## In2Ga4PSbAs4 (Pm, monoclinic)
GGA-PBE results
mean distance from As to its 4 nearest neighbours: 2.570 Å
mean distance from Sb to its 4 nearest neighbours: 2.674 Å

## SbAsNb2O8 (Pm, monoclinic)
PBE+D3(BJ) results
mean distance from As to its 4 nearest neighbours: 1.960 Å
mean distance from Sb to its 4 nearest neighbours: 2.145 Å

## GaAl5Sb4As2 (Pm)
r²SCAN results
mean distance from As to its 4 nearest neighbours: 2.491 Å
mean distance from Sb to its 4 nearest neighbours: 2.659 Å

## In4AlSbAs4 (P1, triclinic)
GGA-PBE results
mean distance from As to its 4 nearest neighbours: 2.651 Å

## Cd2As3P (C2, monoclinic)
r²SCAN results
mean distance from As to its 4 nearest neighbours: 2.569 Å
mean distance from P to its 4 nearest neighbours: 2.473 Å

## In2Ga3AlSb3As3 (Cm, monoclinic)
r²SCAN results
mean distance from As to its 4 nearest neighbours: 2.540 Å
mean distance from Sb to its 4 nearest neighbours: 2.705 Å

## GaAl5PSb4As (Pm, monoclinic)
GGA-PBE results
mean distance from As to its 4 nearest neighbours: 2.532 Å
mean distance from Sb to its 4 nearest neighbours: 2.665 Å

## GaB5Sb3As3 (Cm)
r²SCAN results
mean distance from As to its 4 nearest neighbours: 2.162 Å
mean distance from Sb to its 4 nearest neighbours: 2.331 Å

## Si2AsP3O14 (P1)
GGA-PBEsol results
mean distance from As to its 4 nearest neighbours: 1.689 Å